{"compound": "Tl2HgSiSe4", "space_group": "I-42m", "method": "r²SCANh", "remark": "without LO-TO splitting", "highest zone-center phonon frequency [cm⁻¹]": 404}
{"compound": "chalcopyrite CuBS2", "method": "HSE06", "remark": "without LO-TO splitting", "highest zone-center phonon frequency [cm⁻¹]": 690}
{"compound": "Hg2Nb2O7 pyrochlore", "method": "HSE06", "remark": "without LO-TO splitting", "highest zone-center phonon frequency [cm⁻¹]": 892}
{"compound": "Ca2InRuO6", "space_group": "C2/m", "method": "r2SCAN", "remark": "without LO-TO splitting", "highest zone-center phonon frequency [cm⁻¹]": 755}
{"compound": "ZnInAlSe4", "space_group": "I-4", "method": "r2SCAN", "remark": "without LO-TO splitting", "highest zone-center phonon frequency [cm⁻¹]": 363}
{"compound": "Ruddlesden-Popper barium orthoplumbate", "space_group": "I4/mmm", "method": "B3LYP", "remark": "without LO-TO splitting", "highest zone-center phonon frequency [cm⁻¹]": 523}
{"compound": "BaBi2O6", "space_group": "P-31m", "method": "r2SCAN", "remark": "without LO-TO splitting", "highest zone-center phonon frequency [cm⁻¹]": 574}
{"compound": "K2NaMnO4", "space_group": "P2_1/m", "method": "r²SCAN+U", "remark": "without LO-TO splitting", "highest zone-center phonon frequency [cm⁻¹]": 831}
{"compound": "Ba2Mo3O10", "space_group": "C2/m", "method": "r²SCAN+U", "remark": "without LO-TO splitting", "highest zone-center phonon frequency [cm⁻¹]": 874}
{"compound": "NbV3O8", "space_group": "Cm", "method": "r²SCAN+U", "remark": "without LO-TO splitting", "highest zone-center phonon frequency [cm⁻¹]": 899}
{"compound": "Ba2S3", "space_group": "I4_1md", "method": "r²SCAN+U+rVV10", "remark": "without LO-TO splitting", "highest zone-center phonon frequency [cm⁻¹]": 478}
{"compound": "VO", "space_group": "Pmmn", "method": "r2SCAN", "remark": "without LO-TO splitting", "highest zone-center phonon frequency [cm⁻¹]": 479}